Relaxed structures from a DFT study of V on W's site at the 1/2⟨111⟩ edge dislocation in W (Im-3m)

They can include metastable forms and reference structures, such as a clean host or a free molecule. Learned potentials proposed many of the starting structures, and made any amorphous part.

The defect in the dipole's cell (VW608), relaxed in PBEsol with the first 428 atoms held:
609
Lattice="39.8148 0 0 0.4843 31.2347 -2.5757 0 0 7.7272" pbc="T T T"
W 0.711 15.689 -1.291
W 3.355 15.82 -1.294
W 16.659 15.759 -1.286
W 6.01 15.929 -1.294
W 14.012 15.882 -1.284
W 8.679 15.984 -1.291
W 11.351 15.967 -1.287
W 0.592 20.234 -1.29
W 3.272 20.339 -1.292
W 16.762 20.297 -1.286
W 5.967 20.417 -1.292
W 11.377 20.444 -1.288
W 14.076 20.389 -1.286
W 8.672 20.455 -1.29
W 0.388 24.712 -1.285
W 3.152 24.807 -1.289
W 16.925 24.777 -1.291
W 5.909 24.88 -1.291
W 8.663 24.918 -1.29
W 11.415 24.911 -1.289
W 14.168 24.861 -1.289
W 19.92 29.047 -1.291
W 37.164 28.962 -1.287
W 40.011 29.091 -1.287
W 3.028 29.21 -1.289
W 17.08 29.177 -1.29
W 5.849 29.31 -1.29
W 14.257 29.289 -1.29
W 8.653 29.368 -1.291
W 11.45 29.361 -1.29
W 5.374 9.097 -0.057
W 7.901 9.272 -0.063
W 0.574 0.068 -0.001
W 17.627 0.074 -0.002
W 3.426 0.197 -0.001
W 14.772 0.211 -0.003
W 6.273 0.311 -0.003
W 11.928 0.324 0
W 9.102 0.365 -0.002
W 26.237 4.12 -0.001
W 29.012 4.095 0
W 31.789 4.123 0.001
W 23.455 4.192 0
W 34.573 4.195 0
W 20.657 4.295 0.002
W 37.372 4.295 -0.003
W 0.37 4.408 -0.006
W 17.84 4.415 0.005
W 3.21 4.536 -0.01
W 14.991 4.553 0.006
W 6.105 4.687 -0.01
W 12.079 4.715 -0.001
W 9.093 4.819 0
W 23.569 8.638 -0.002
W 26.292 8.576 -0.002
W 29.019 8.553 -0.001
W 31.748 8.574 0.001
W 34.474 8.634 0.002
W 20.855 8.729 0.001
W 37.193 8.722 -0.002
W 18.154 8.838 0.008
W 39.901 8.827 -0.008
W 2.76 8.949 -0.023
W 15.489 8.968 0.026
W 10.375 9.293 0.041
W 37.052 13.234 0.002
W 21.007 13.252 -0.003
W 18.364 13.384 -0.001
W 39.701 13.363 0
W 2.523 13.502 -0.004
W 15.731 13.528 0.002
W 5.157 13.643 -0.005
W 7.801 13.742 -0.004
W 13.098 13.666 0.002
W 10.452 13.753 0
W 39.592 17.923 -0.003
W 2.43 18.047 -0.005
W 5.097 18.148 -0.005
W 15.82 18.071 0.002
W 7.779 18.21 -0.003
W 10.468 18.217 0
W 13.151 18.166 0.002
W 39.41 22.452 0.003
W 2.308 22.552 -0.002
W 5.031 22.632 -0.004
W 15.933 22.578 -0.001
W 7.758 22.681 -0.003
W 10.486 22.687 -0.001
W 13.212 22.651 0
W 39.164 26.873 0.003
W 2.158 26.983 0
W 16.072 27.02 -0.002
W 4.952 27.076 -0.002
W 7.733 27.134 -0.003
W 10.508 27.145 -0.002
W 13.285 27.104 -0.001
W 21.919 31.124 0
W 36.119 31.087 -0.002
W 38.972 31.217 -0.001
W 12.895 9.13 0.063
W 7.845 6.914 1.249
W 25.276 1.925 1.288
W 28.078 1.872 1.288
W 30.875 1.887 1.288
W 22.458 2.027 1.288
W 33.685 1.962 1.288
W 36.509 2.071 1.286
W 19.623 2.152 1.289
W 39.346 2.193 1.285
W 2.385 2.325 1.284
W 16.77 2.29 1.288
W 13.895 2.44 1.286
W 5.261 2.468 1.286
W 8.141 2.579 1.282
W 11.014 2.568 1.288
W 28.098 6.325 1.287
W 30.85 6.332 1.288
W 22.591 6.436 1.289
W 25.346 6.362 1.287
W 33.605 6.383 1.288
W 19.829 6.534 1.292
W 36.365 6.465 1.286
W 17.058 6.646 1.3
W 39.13 6.564 1.281
W 2.091 6.674 1.271
W 4.908 6.789 1.259
W 14.248 6.765 1.31
W 11.331 6.902 1.325
W 25.418 10.831 1.284
W 28.12 10.79 1.286
W 30.826 10.796 1.288
W 33.528 10.847 1.29
W 22.728 10.913 1.284
W 36.219 10.936 1.29
W 20.054 11.022 1.287
W 38.894 11.047 1.287
W 17.401 11.149 1.293
W 1.731 11.175 1.279
W 4.355 11.326 1.27
W 14.775 11.3 1.302
W 6.958 11.479 1.267
W 9.565 11.543 1.288
W 12.173 11.461 1.306
W 38.766 15.598 1.287
W 1.592 15.734 1.284
W 17.539 15.714 1.289
W 14.896 15.844 1.292
W 4.239 15.86 1.281
W 12.24 15.945 1.29
W 6.899 15.955 1.283
W 9.57 15.986 1.287
W 1.483 20.271 1.284
W 4.169 20.369 1.283
W 6.868 20.435 1.285
W 12.278 20.431 1.289
W 14.973 20.361 1.29
W 9.574 20.457 1.287
W 1.309 24.746 1.289
W 4.072 24.835 1.286
W 15.086 24.836 1.286
W 6.828 24.898 1.285
W 9.58 24.921 1.286
W 12.332 24.899 1.287
W 38.115 29.006 1.289
W 1.141 29.131 1.288
W 18.025 29.135 1.285
W 3.97 29.246 1.286
W 6.786 29.336 1.285
W 12.383 29.343 1.285
W 15.196 29.255 1.286
W 9.586 29.374 1.285
W 3.644 8.994 2.544
W 6.228 9.16 2.504
W 8.746 9.3 2.54
W 18.579 0.028 2.575
W 1.525 0.112 2.575
W 4.377 0.238 2.574
W 15.724 0.166 2.573
W 7.218 0.338 2.571
W 12.874 0.291 2.574
W 10.042 0.362 2.574
W 27.163 4.106 2.575
W 29.937 4.099 2.576
W 32.716 4.143 2.576
W 24.384 4.164 2.575
W 35.505 4.226 2.575
W 21.591 4.258 2.577
W 38.308 4.331 2.572
W 1.313 4.449 2.568
W 18.781 4.373 2.579
W 15.946 4.505 2.583
W 4.167 4.583 2.566
W 7.089 4.737 2.574
W 13.058 4.661 2.581
W 10.076 4.81 2.566
W 24.476 8.614 2.573
W 27.2 8.563 2.574
W 29.928 8.555 2.576
W 32.656 8.59 2.577
W 21.758 8.696 2.575
W 35.381 8.661 2.577
W 19.052 8.8 2.581
W 38.098 8.755 2.572
W 0.982 8.865 2.564
W 16.375 8.921 2.593
W 13.754 9.07 2.625
W 11.222 9.255 2.642
W 35.28 13.158 2.579
W 19.244 13.339 2.574
W 37.936 13.276 2.577
W 0.766 13.408 2.574
W 16.608 13.479 2.577
W 3.401 13.55 2.571
W 13.976 13.623 2.578
W 6.037 13.683 2.571
W 11.336 13.732 2.577
W 8.685 13.758 2.573
W 0.66 17.966 2.572
W 16.705 18.033 2.577
W 3.317 18.084 2.57
W 14.043 18.138 2.578
W 5.99 18.174 2.571
W 8.675 18.219 2.573
W 11.364 18.205 2.576
W 0.498 22.487 2.577
W 16.838 22.548 2.574
W 3.215 22.581 2.572
W 14.12 22.63 2.576
W 5.939 22.653 2.572
W 8.667 22.688 2.573
W 11.395 22.68 2.575
W 40.102 26.911 2.577
W 3.09 27.016 2.574
W 17.005 26.986 2.572
W 5.88 27.1 2.573
W 8.658 27.144 2.573
W 11.433 27.137 2.574
W 14.212 27.08 2.574
W 37.07 31.13 2.574
W 20.015 31.216 2.575
W 3.022 6.712 3.841
W 5.87 6.835 3.829
W 5.223 11.382 3.842
W 7.826 11.514 3.846
W 26.212 1.9 3.864
W 29.01 1.869 3.864
W 31.81 1.906 3.864
W 23.399 1.989 3.863
W 34.625 1.996 3.863
W 20.57 2.109 3.864
W 37.454 2.111 3.861
W 0.48 2.236 3.86
W 17.724 2.243 3.864
W 3.342 2.372 3.86
W 14.856 2.39 3.862
W 6.223 2.512 3.862
W 11.973 2.532 3.86
W 9.099 2.584 3.859
W 26.263 6.345 3.862
W 29.015 6.322 3.863
W 31.768 6.345 3.864
W 23.51 6.408 3.863
W 34.524 6.407 3.863
W 20.75 6.499 3.866
W 37.286 6.497 3.86
W 0.238 6.599 3.854
W 17.984 6.607 3.872
W 15.193 6.724 3.884
W 8.96 6.919 3.85
W 12.319 6.864 3.899
W 26.318 10.813 3.861
W 29.022 10.786 3.862
W 31.728 10.808 3.864
W 23.624 10.882 3.859
W 34.427 10.874 3.866
W 20.943 10.983 3.861
W 37.113 10.971 3.865
W 18.283 11.105 3.866
W 39.78 11.088 3.86
W 2.609 11.222 3.852
W 15.648 11.246 3.874
W 13.041 11.413 3.883
W 10.437 11.53 3.874
W 39.646 15.643 3.862
W 18.419 15.668 3.863
W 2.473 15.778 3.858
W 15.778 15.802 3.867
W 5.124 15.897 3.857
W 13.127 15.916 3.867
W 7.788 15.974 3.86
W 10.46 15.981 3.864
W 39.518 20.195 3.863
W 2.377 20.306 3.859
W 15.868 20.331 3.865
W 5.068 20.395 3.859
W 7.77 20.447 3.861
W 13.178 20.412 3.865
W 10.476 20.453 3.863
W 39.28 24.678 3.868
W 2.231 24.778 3.863
W 16.005 24.808 3.861
W 4.99 24.859 3.861
W 7.746 24.911 3.861
W 10.498 24.919 3.862
W 13.25 24.882 3.862
W 39.063 29.049 3.864
W 18.971 29.092 3.86
W 2.086 29.171 3.863
W 16.137 29.217 3.861
W 4.91 29.28 3.861
W 13.319 29.319 3.861
W 7.72 29.356 3.861
W 10.518 29.371 3.861
W 16.676 0.12 5.149
W 5.325 0.277 5.149
W 13.822 0.253 5.149
W 8.161 0.356 5.148
W 36.438 4.259 5.149
W 39.246 4.369 5.146
W 2.259 4.491 5.142
W 5.133 4.634 5.141
W 11.078 4.768 5.137
W 25.384 8.593 5.149
W 39.001 8.79 5.146
W 1.873 8.905 5.135
W 4.513 9.043 5.108
W 7.064 9.223 5.073
W 20.125 13.295 5.148
W 1.645 13.455 5.149
W 4.278 13.598 5.146
W 6.918 13.717 5.147
W 38.711 17.879 5.149
W 1.544 18.008 5.147
W 4.206 18.118 5.146
W 6.884 18.195 5.147
W 4.122 22.608 5.147
W 6.848 22.669 5.148
W 17.939 26.949 5.147
W 6.806 27.119 5.148
W 9.583 27.148 5.149
W 15.141 27.052 5.149
W 39.438 0.025 5.15
W 2.475 0.155 5.151
W 10.984 0.347 5.151
W 25.311 4.14 5.151
W 28.088 4.098 5.151
W 30.863 4.108 5.152
W 22.524 4.224 5.152
W 33.644 4.167 5.151
W 19.72 4.334 5.154
W 16.896 4.459 5.158
W 14.028 4.606 5.156
W 8.095 4.783 5.159
W 28.11 8.556 5.15
W 30.838 8.562 5.152
W 33.565 8.611 5.153
W 22.663 8.666 5.15
W 36.287 8.69 5.151
W 19.952 8.763 5.154
W 17.263 8.878 5.163
W 14.616 9.017 5.187
W 12.057 9.2 5.225
W 9.556 9.3 5.156
W 36.167 13.195 5.154
W 38.819 13.319 5.152
W 17.486 13.431 5.151
W 14.854 13.577 5.154
W 12.218 13.703 5.154
W 9.568 13.762 5.15
W 17.589 17.992 5.153
W 14.932 18.106 5.154
W 9.572 18.221 5.15
W 12.259 18.189 5.153
W 1.403 22.52 5.151
W 15.027 22.606 5.151
W 9.577 22.69 5.15
W 12.304 22.668 5.151
W 38.225 26.834 5.155
W 1.223 26.947 5.152
W 4.022 27.047 5.15
W 12.358 27.123 5.15
W 35.168 31.045 5.15
W 20.968 31.17 5.151
W 38.021 31.173 5.15
W 27.145 1.883 6.44
W 29.943 1.875 6.44
W 32.746 1.932 6.439
W 24.338 1.955 6.439
W 35.567 2.032 6.438
W 21.515 2.067 6.44
W 18.675 2.197 6.44
W 38.399 2.151 6.436
W 1.431 2.28 6.436
W 15.814 2.339 6.439
W 4.301 2.42 6.437
W 12.933 2.49 6.436
W 7.182 2.55 6.436
W 10.057 2.582 6.439
W 27.181 6.332 6.438
W 29.933 6.325 6.439
W 24.428 6.383 6.439
W 32.686 6.362 6.44
W 35.444 6.435 6.438
W 21.671 6.467 6.441
W 38.208 6.53 6.435
W 1.163 6.636 6.426
W 18.907 6.569 6.446
W 3.961 6.749 6.413
W 6.849 6.882 6.393
W 27.219 10.799 6.437
W 29.924 10.788 6.439
W 32.629 10.825 6.441
W 21.835 10.947 6.436
W 24.52 10.855 6.435
W 35.324 10.903 6.442
W 38.005 11.008 6.439
W 0.849 11.131 6.433
W 19.167 11.063 6.44
W 16.523 11.196 6.447
W 3.483 11.273 6.424
W 6.089 11.435 6.417
W 8.694 11.537 6.429
W 37.886 15.553 6.44
W 16.128 6.685 6.456
W 13.293 6.811 6.466
W 10.273 6.922 6.451
W 13.906 11.357 6.457
W 11.304 11.501 6.455
W 19.299 15.623 -1.289
W 29.896 19.709 -1.279
W 27.298 19.751 -1.308
W 32.498 19.814 -1.269
W 24.7 19.895 -1.307
W 35.107 19.973 -1.275
W 22.082 20.053 -1.297
W 37.744 20.113 -1.284
W 19.434 20.183 -1.29
W 28.279 24.256 -1.346
W 25.31 24.43 -1.317
W 34.63 24.492 -1.265
W 22.475 24.556 -1.307
W 37.43 24.605 -1.277
W 19.693 24.673 -1.297
W 25.666 28.749 -1.289
W 28.537 28.653 -1.291
W 31.41 28.689 -1.287
W 34.293 28.821 -1.288
W 22.783 28.904 -1.29
W 31.736 24.359 -1.243
W 26.555 22.041 -0.077
W 29.024 13.023 0
W 31.712 13.049 0.002
W 23.664 13.138 -0.004
W 26.338 13.056 -0.003
W 34.39 13.125 0.003
W 26.382 17.545 -0.005
W 29.029 17.482 0.001
W 31.678 17.528 0.005
W 34.315 17.648 0.003
W 23.745 17.671 -0.005
W 21.114 17.816 -0.002
W 36.95 17.789 0.001
W 18.473 17.95 0.001
W 29.039 21.941 -0.02
W 23.995 22.229 -0.035
W 34.074 22.2 0.039
W 36.718 22.337 0.014
W 21.343 22.367 -0.014
W 18.648 22.481 -0.005
W 27.522 26.457 -0.001
W 30.492 26.452 -0.012
W 24.572 26.635 -0.008
W 33.459 26.605 0.007
W 36.335 26.75 0.007
W 21.703 26.783 -0.009
W 18.877 26.909 -0.005
W 27.611 30.893 -0.003
W 30.434 30.884 0.001
W 24.774 30.99 -0.001
W 33.269 30.964 0
W 31.524 22.021 0.078
W 25.47 15.329 1.283
W 28.135 15.264 1.287
W 30.808 15.271 1.292
W 33.472 15.348 1.293
W 22.819 15.443 1.283
W 36.123 15.466 1.291
W 20.179 15.577 1.286
W 28.161 19.713 1.28
W 30.768 19.731 1.305
W 25.559 19.831 1.271
W 33.368 19.863 1.309
W 22.954 20.001 1.276
W 35.984 20.022 1.299
W 20.317 20.141 1.284
W 38.629 20.154 1.29
W 17.655 20.261 1.289
W 29.611 24.315 1.3
W 26.282 24.373 1.253
W 32.721 24.406 1.32
W 23.409 24.518 1.265
W 35.57 24.529 1.308
W 20.616 24.636 1.277
W 38.356 24.642 1.296
W 17.848 24.744 1.283
W 26.626 28.706 1.285
W 29.495 28.655 1.289
W 32.369 28.727 1.286
W 23.742 28.852 1.286
W 35.251 28.869 1.289
W 20.872 29 1.285
W 27.381 21.979 2.522
W 24.856 22.175 2.532
W 27.232 13.039 2.573
W 29.921 13.025 2.577
W 24.554 13.106 2.572
W 32.607 13.069 2.578
W 21.891 13.212 2.572
W 27.261 17.512 2.574
W 29.909 17.49 2.581
W 24.621 17.622 2.571
W 32.557 17.563 2.581
W 35.193 17.695 2.58
W 21.991 17.768 2.574
W 37.829 17.835 2.576
W 19.354 17.906 2.576
W 29.841 21.948 2.623
W 32.357 22.085 2.647
W 34.944 22.249 2.607
W 22.231 22.324 2.56
W 19.55 22.444 2.57
W 37.61 22.377 2.586
W 28.518 26.427 2.58
W 31.502 26.501 2.573
W 25.544 26.577 2.566
W 22.653 26.738 2.566
W 34.425 26.657 2.584
W 37.281 26.792 2.582
W 19.816 26.869 2.57
W 28.553 30.879 2.575
W 31.376 30.902 2.578
W 25.722 30.95 2.574
W 34.218 31.002 2.575
W 22.872 31.077 2.576
W 27.279 24.313 3.824
W 24.355 24.478 3.839
W 26.357 15.3 3.86
W 29.026 15.258 3.864
W 31.697 15.291 3.868
W 23.701 15.402 3.859
W 34.357 15.384 3.868
W 21.058 15.532 3.861
W 37.004 15.51 3.866
W 29.025 19.715 3.872
W 26.43 19.785 3.851
W 31.629 19.771 3.886
W 23.83 19.95 3.851
W 34.233 19.921 3.882
W 21.202 20.098 3.858
W 36.861 20.069 3.871
W 18.546 20.223 3.863
W 30.741 24.329 3.898
W 33.682 24.451 3.892
W 21.544 24.597 3.85
W 36.502 24.567 3.879
W 18.769 24.709 3.858
W 27.582 28.671 3.859
W 30.451 28.659 3.869
W 24.702 28.801 3.861
W 33.331 28.772 3.863
W 36.209 28.916 3.865
W 21.826 28.953 3.861
W 25.445 13.079 5.148
W 22.777 13.174 5.147
W 25.5 17.579 5.148
W 22.868 17.72 5.148
V 28.222 21.901 5.108
W 25.772 22.127 5.091
W 23.139 22.28 5.126
W 20.453 22.406 5.142
W 17.746 22.515 5.149
W 29.496 26.412 5.148
W 26.519 26.522 5.143
W 23.609 26.689 5.142
W 20.758 26.828 5.145
W 26.668 30.918 5.149
W 28.128 13.028 5.15
W 30.817 13.033 5.153
W 33.499 13.095 5.154
W 28.144 17.492 5.151
W 30.794 17.503 5.155
W 33.436 17.603 5.155
W 36.071 17.742 5.154
W 20.234 17.862 5.151
W 30.626 21.984 5.217
W 33.184 22.151 5.208
W 35.822 22.295 5.172
W 38.506 22.415 5.158
W 32.486 26.553 5.159
W 35.383 26.705 5.16
W 29.493 30.875 5.152
W 32.321 30.929 5.152
W 23.824 31.031 5.152
W 27.246 15.278 6.437
W 29.917 15.26 6.442
W 32.585 15.316 6.444
W 24.585 15.364 6.434
W 35.24 15.424 6.443
W 21.938 15.487 6.436
